DFT results

According to PET-MAD-S 1.6 (machine-learned potential), Sn3Ge3S3Te2Se (space group Cm) has a shear modulus (Hill average) of 16.99 GPa, a Young's modulus (Hill average) of 42.16 GPa, a highest zone-centre vibration of the computed cell of 225.6 cm⁻¹, an energy of mixing from SnGeSTe and SnGeSSe in the R3m structure of 0.340 meV/atom, a Poisson's ratio (Hill average) of 0.241 and a longitudinal speed of sound in a polycrystal of 3.083 km/s.